We ran r2SCAN meta-GGA on the (112) surface of HfFeAl in Cmcm and found that its surface energy σ is 2.26 J/m².

When the (110) surface of AgMg2InSe4 in Pmn2_1, No. 31 is calculated with r2SCAN meta-GGA, the surface energy σ is 0.37 J/m².

We ran r2SCAN meta-GGA on the (211) surface of MgTa2O6 in Pbcn and found that its surface energy σ is 1.22 J/m².

We ran r²SCAN+rVV10 on the (301) surface of In8Se in I4/mmm, No. 139 and found that its surface energy σ is 0.34 J/m².

We ran r2SCAN meta-GGA on the (211) surface of CsCl-type ScAg and found that its surface energy σ is 1.36 J/m².

We ran r2SCAN meta-GGA on the (113) surface of Ti2GaSi3 in Amm2, No. 38 and found that its surface energy σ is 1.70 J/m².

When the (20-1) surface of In2V2O7 in C2/m, No. 12 is calculated with r2SCAN meta-GGA, the surface energy σ is 0.90 J/m².

We ran r2SCAN meta-GGA on the (201) surface of Mg4SiS6 in Cc, No. 9 and found that its surface energy σ is 0.54 J/m².

We ran r2SCAN meta-GGA on the (211) surface of sulvanite-type copper vanadium telluride in P-43m, No. 215 (remark: may be polar) and found that its surface energy σ is 0.55 J/m².

We ran r2SCAN meta-GGA on the (10-10) surface of α-yttrium trialuminide and found that its surface energy σ is 1.14 J/m².

When the (010) surface of MgNi2Sn2 in Pmmn, No. 59 (no spin) is calculated with r2SCAN meta-GGA, the surface energy σ is 0.97 J/m².

When the (110) surface of BaSr3Bi2O in I4mm is calculated with r²SCAN+rVV10, the surface energy σ is 0.71 J/m².